| Compound | Symmetry | Case | Theory | Magnetization M [Bohr magnetons per atom] |
|---|---|---|---|---|
| CsCl-type TmAu | Pm-3m | - | PBEsol+SOC | 0.59 |
| Rb₂NaMnH₆ | No. 164 | (11-20) face, 8.9 Å film | HSE | 0.20 |